| Crystal | Case | Theory | Remark | Effective harmonic phonon energy of the q = -1 potential energy curve in the -1/-2 configuration coordinate diagram [meV] | Franck–Condon shift dFC in charge state -2, from the geometry of charge state -1 [eV] | Huang–Rhys factor on the q = -2 potential energy surface, starting from the q = -1 structure | Effective harmonic phonon energy of the q = -2 potential energy curve in the -1/-2 configuration coordinate diagram [meV] | Free-to-bound emission linewidth at 0 K (electron capture in charge state -1) [eV] |
|---|---|---|---|---|---|---|---|---|
| monoclinic HfO2 | Ca atom occupying a Hf lattice site, net spin 1 μB at charge -1 and 0 μB at charge -2 | DD-r2SCAN | one charge is never the lowest (negative U); such values missed their lab check | 29 | 1.40 | 38 | 32 | 0.56 |